Calculated properties

Within DFT-PBEsol, diffusion of the Ru self-interstitial along the coincidence interface of RuAl(110) with O-terminated α-quartz SiO2(0001) (matched at 10:6 surface cells, rotated by 0°, SiO2 strained by 1.1% and -1%) (remark: the same calculation in r2SCAN missed its lab check; an idealized interface; the defect's lowest form includes an antisite, and might come apart; not relaxed in its magnetic state; the interface was relaxed in a higher electronic state) is found to have a defect formation energy at the boundary minus that of the same defect in bulk RuAl of -4.69 eV.
adsorbed HCOOH → adsorbed CHOH + adsorbed O on Ir(111) bearing 2.5 Me-amd ligands per nm² (1.61 nm² cell, Me-amd: N,N'-dimethylacetamidinate) was studied in harmonic transition-state theory on optB88-vdW//rev-vdW-DF2 (remark: the same calculation in rev-vdW-DF2 missed its lab check on clean surfaces' barriers), where its base-10 logarithm of the forward reaction rate constant in s⁻¹ at 200 °C equals -0.1, its base-10 logarithm of the forward reaction rate constant in s⁻¹ at 300 °C equals 1.8, its base-10 logarithm of the forward reaction rate constant in s⁻¹ at 400 °C equals 3.1 and its log10(k_rev/s⁻¹) at 300 °C, per site at unit coverages equals 8.0.
A C atom (in C2H5Al; bonded to 3 H and C) of the adsorbed product of the step O-H* + O-AlEt2* → (O)2AlEt* + C2H6 (earlier: AlEt3 monomer binds at O-H and loses Et as C2H6) on amorphous InGaZnO4 with 6.9 OH groups/nm² (coverage 0.86 per nm²) was studied in r2SCAN on r2SCAN+rVV10 geometries (remark: one small patch, and a learned potential made the glass; the surface is metastable, as it has a lower form; the product may have lower forms), where its ground-state Bader charge of C equals 0.02 e, its Bader atomic charge q(C) in the core-hole final state, hole charge counted equals -1.08 e and its adsorbate Bader electron gain in the core-hole state (overstates charge transfer) equals 0.11.
Within DFT-r2SCAN, a vacant O site with F introduced at the defect near the boundary between Si4O5N2 and (001)-oriented Si (1.5 Å into the amorphous Si4O5N2 from interface 1) (remark: one site in one model; not checked against measurements) is found to have a ΔE_rxn for passivation (ref. molecular F2, E_F at Si midgap, neg. = exothermic) of -3.58 eV and an energy change on passivation by HF, giving off 1/2 H2, with the Fermi level at the centre of the silicon band gap (negative if energy is released) of -0.76 eV.
Within DFT-r2SCAN, an In atom (bonded to 6 O; 3.04 Å from the defect) at interstitial H (charge +1; as a hydroxyl; nearest metals Ga at 2.3 Å, Ga at 2.6 Å, In at 2.7 Å, Ga at 2.8 Å and In at 3.0 Å) in In-Ga-Zn oxide (amorphous, 1:2:1 metal atomic ratio) (remark: such values missed their lab check, which had only other elements; a learned potential made the glass) is found to have a QCC C_Q for In-115 of -178 MHz and a quadrupole asymmetry parameter η of 0.28.
Ge on Si's site next to vanadium (V, which isn't a vacancy) on Si's site in 4H-SiC in P63mc (4H polytype, charge 0, spin 1/2, on the hexagonal site of Si and the quasi-cubic site of Si, about Cs symmetry) was studied in r2SCAN on HSE06 geometries, where its total net spin on carbon atoms equals -0.05 electrons, its total net spin on germanium atoms equals 0.00 electrons, its total net spin on silicon atoms equals 0.08 electrons and its total net spin on vanadium atoms equals 0.97 electrons.
A vacancy of Cd next to a vacancy of Te in zinc-blende CdTe in F-43m (charge +2, atom: Cd with 3 Te at 2.74 to 2.78 Å, 3.5 Å from the defect) was studied in HSE06 ΔSCF on r2SCAN geometries (remark: such values missed their lab check, which had only other elements), where its Cd 3d XPS chemical shift relative to the defect-free host equals 0.98 eV.
SiMe3(NHSiMe3) adsorbed on Si(111), with one Cl on each top Si atom (coverage 0.87 per nm², intact) was studied in RPBE-D3//r2SCAN+rVV10 (remark: not checked against measurements), where its adsorption energy (negative if bound) equals -0.47 eV.